Computed values

hybrid DFT (HSE06) run on NbCu3Al (Cmcm), -1.5% uniaxial strain along [001] finished: mean density of states in a window of roughly ±0.2 eV centred on EF = 0.364 states/eV per atom
SCC-DFTB (tight binding) run on Ag, (111) plane strained biaxially by +1.5% finished: mean density of states in a window of roughly ±0.2 eV centred on EF = 0.338 states/eV per atom, avg. Fermi velocity vF = 11.67 10⁵ m/s, total energy per atom referenced to zero strain = 3.375 meV atom⁻¹, mean in-plane stress σ∥ (positive = tensile) = 1.841 GPa
DFT (r2SCAN) run on Zr2AgNi3In2 (P-4m2), under uniaxial strain of +3% in the [001] direction finished: lattice constant a = 4.433 Å, unit-cell parameter c = 6.705 Å, ρ = 8.770 g/cc, mean nearest-neighbour (NN) spacing = 2.739 Å, min. Ni–1NN distance = 2.698 Å, maximum first-shell bond length around nickel = 3.353 Å
SCAN run on Sn2CdO3 (Pmn21) (remark: doubtful: it includes the strain energy of another functional's geometry) finished: formation energy = -1.19 eV per atom
PET-OMat-S (machine-learned potential) run on Mn2Li5Ga (Pbam) finished: mean atomic volume = 16.2 A^3/atom
DFT (LDA) run on HfAlGe (Cmcm) finished: mean atomic volume = 17.1 A^3/atom
hybrid DFT (HSE06) run on CdHg2S2Se (C2) finished: theoretical lowest direct bandgap = 1.721 eV
hybrid DFT (HSE06) run on TmAgSe2 (P-421m) finished: magnetization M = 0.50 μB/atom
DFT (LDA) run on InSb (Cmcm), (010) plane strained biaxially by +0.5% finished: mean density of states in a window of roughly ±0.4 eV centred on EF = 0.417 states/eV per atom
PBEsol+SOC run on Pb2CoTeO6 (R-3) finished: magnetization M = 0.30 μB/atom
MS1 run on NiAgCu5 (R3m) finished: mean density of states in a window of roughly ±0.2 eV centred on EF = 0.438 states/eV per atom
SevenNet-l3i5+D3(BJ) (machine-learned potential) run on InGa6As3Sb4 (R3m), -3% biaxial strain in the (0001) plane finished: mean atomic volume = 25.7 A^3/atom